When rhombohedral YSc5AlN7 (R3m, #160) (uniaxial strain ∥ [1-100]: -3%) is calculated with DFT-r2SCAN, the cell length a is 3.120 Å, the lattice constant c is 54.73 Å, the crystallographic density D_x is 4.648 g/cm^3, the average nearest-neighbor distance is 2.185 Å, the minimum distance from Al to its nearest neighbors is 2.061 Å and the longest Al–X distance (X = first-shell neighbor) is 2.179 Å.

When monoclinic Y2BiSbS6 (Pm, #6) is calculated with DFT-PBEsol, the calculated direct gap E_g,dir is 0.758 eV.

We ran DFT-PBEsol on Mg2BeS3 (Cc) and found that its minimum optical phonon frequency ω_min at the Γ point (imaginary modes negative) is 92.06 cm^-1.

We ran DFT-HSE06 on SrThBr6 (R-3) (+1% biaxial strain in the (0001) plane) and found that its calculated electronic band gap is 5.5 eV.

We ran PBEsol+DMFT on cubic Ba2ZrPdO6 (Fm-3m, #225) and found that its largest long-lived d-shell local moment in the paramagnetic state is 0.020 μB and its largest instantaneous d-shell moment m_inst is 1.102 μB.

When InGaOSe2 (Cc) is calculated with DFT-r2SCAN (remark: doubtful: it relaxed to a cell whose proportions differ from the given one's by over 8%), the calculated direct gap E_g,dir is 1.793 eV.

We ran DFT-HSE06 on VGaFe2 (P4/mmm) (remark: without LO-TO splitting) and found that its highest Γ-point phonon frequency is 342 cm^-1.

We ran DFT-r2SCAN on tetragonal HgSnAs2 (I-42d, #122) and found that its E_f is -0.1 eV/atom.

We ran DFT-r2SCAN on Ni3Sn (P63/mmc) (-0.8% biaxial strain in the (0001) plane) and found that its minimum optical phonon frequency ω_min at the Γ point (imaginary modes negative) is 106.2 cm^-1.

When orthorhombic BaScLiSSe2 (Cmcm, #63) is calculated with DFT-PBEsol, the total (electronic + ionic) dielectric constant is 18.

We ran PET-MAD-S 1.6 (machine-learned potential) on Ti4MoAl (P4/mmm) and found that its E_f is -0.2 eV/atom.

When tetragonal ordered Rb0.5Na0.5GaSi (P4mm, #99) is calculated with PET-OMat-S (machine-learned potential), the E_f is 0.0 eV/atom.

We ran SevenNet-l3i5 (machine-learned potential) on orthorhombic Sc2ZrPt3 (Immm, #71) and found that its minimum optical phonon frequency ω_min at the Γ point (imaginary modes negative) is 44.16 cm^-1.

When SnSe2O6 (P21/c) (-1.2% biaxial strain in the (100) plane) is calculated with DFT-PBEsol (remark: without LO-TO splitting), the highest Γ-point phonon frequency is 851 cm^-1.

When rhombohedral KInCl2 (R-3m, #166) is calculated with PET-OMat-S (machine-learned potential), the mean atomic volume is 43 Å³/atom.

When triclinic SnTeSe (P1, #1) is calculated with rVV10, the mean atomic volume is 30 Å³/atom.

We ran PET-OMat-S (machine-learned potential) on Pt2MgGa (P4/mmm) and found that its stiffness matrix element C44 is 62.56 GPa, its isotropic Poisson ratio (VRH) is 0.334, its longitudinal sound velocity v_l (polycrystalline) is 4.034 km/s, its transverse elastic wave velocity in the polycrystal is 2.013 km/s and its Debye temperature from elastic wave velocities is 269.1 K.

When tetragonal ordered Hg0.5Zn0.5Te (P-4m2, #115) (-1.5% isotropic strain within the (001) plane) is calculated with DFT-HSE06, the calculated direct gap E_g,dir is 0.901 eV.

We ran MACE-MPA-0 (machine-learned potential) on cubic TaNbVW (F-43m, #216) (remark: without LO-TO splitting) and found that its highest Γ-point phonon frequency is 214 cm^-1.

When tetragonal HfCoCuSi2 (I-4m2, #119) (in the unit cell of HfRhCuSi2) is calculated with DFT-r2SCAN, the minimum optical phonon frequency ω_min at the Γ point (imaginary modes negative) is 103.3 cm^-1.

We ran DFT-PBEsol on A15 Mo3Ga (Pm-3n) (remark: without LO-TO splitting) and found that its highest Γ-point phonon frequency is 295 cm^-1.

When infinite-layer CaCuO2 (uniaxial strain ∥ [110]: +0.75%) is calculated with DFT-r2SCAN, the average lateral strain is -0.154 %.

We ran BEEF-vdW on spinel cadmium aluminate (+3% [110]/[001] shear strain) and found that its calculated direct gap E_g,dir is 2.651 eV.

When trigonal ScCu3Al2O6 (P-3m1, #164) is calculated with PET-MAD-S 1.6 (machine-learned potential) (remark: without LO-TO splitting), the highest Γ-point phonon frequency is 782 cm^-1.

When tetragonal CuGa2AsS2 (I-4m2, #119) is calculated with PBEsol+D3(BJ), the compression modulus is 87 GPa.

When wurtzite aluminum nitride (P63mc, #186) (uniaxial strain ∥ [0001]: -0.5%) is calculated with DFT-PBEsol, the minimum optical phonon frequency ω_min at the Γ point (imaginary modes negative) is 236.4 cm^-1, the lattice thermal conductivity (κ_xx + κ_yy + κ_zz)/3 at 300 K is 310.0 W/m·K, the lattice thermal conductivity perpendicular to the c axis at 300 K is 320.1 W/m·K, the c-axis κ_lat at 300 K is 289.7 W/m·K and the average lattice thermal conductivity of the isotopically pure crystal at 300 K is 310.3 W/m·K. When unstrained AlN (P63mc) is measured, the thermal conductivity is 260 W/(m K) (ceramic, >99.8% purity). When unstrained AlN (wurtzite, P63mc) is measured, the thermal conductivity is 180 W/(m K) (ceramic) and the thermal conductivity is 2.5 W/(cm K) (single crystal, 300 K).

When monoclinic ordered Ba0.25Sr0.75ZnIn (Pm, #6) is calculated with DFT-r2SCAN, the minimum optical phonon frequency ω_min at the Γ point (imaginary modes negative) is 47.95 cm^-1.

When rhombohedral CoAlF6 (R-3, #148) is calculated with rev-vdW-DF2, the density of electronic states g(E) within roughly 0.2 eV on either side of the Fermi level is 0.736 states/eV per atom, the spin polarisation of the electronic states near the Fermi level is -100 % and the maximum atom-resolved spin moment is 3.125 μB.

When monoclinic zirconium disulfide (ZrS2) (C2/m, #12) is calculated with PET-OMAD-S (machine-learned potential), the mean atomic volume is 22 Å³/atom.

When trigonal CsLiSnBr6 (P312, #149) is calculated with MACE-MPA-0+D3(BJ) (machine-learned potential), the stiffness matrix element C44 is 3.57 GPa, the maximum phonon frequency at Γ (simulation cell) is 242.8 cm^-1, the isotropic Poisson ratio (VRH) is 0.330, the longitudinal sound velocity v_l (polycrystalline) is 2.104 km/s, the transverse elastic wave velocity in the polycrystal is 1.059 km/s and the Debye temperature from elastic wave velocities is 105.6 K.

When tetragonal ordered Ba0.25Sr0.75ClI (I4mm, #107) is calculated with SG4, the m_e* is 0.45 m_e.

When cubic Y3AlN (Pm-3m, #221) (+1.6% isotropic strain within the (111) plane) is calculated with DFT-r2SCAN, the mean atomic volume is 22 Å³/atom.